Computed values

With r2SCAN, we obtain for La4Ga2Si3Ge3 [C2] an electronic density of states near the Fermi level (within about 0.4 eV) of 0.390 states/eV per atom, a frequency of the highest optical mode at Γ in the computed cell of 416.0 cm⁻¹ and an alloy formation enthalpy from the Imm2 parent compounds La2GaSi3 and La2GaGe3 of 1.444 meV per atom. With r2SCAN+D3(BJ)-ATM, we obtain for LaZrPO6 [No. 149] a static dielectric constant κ of 22.9.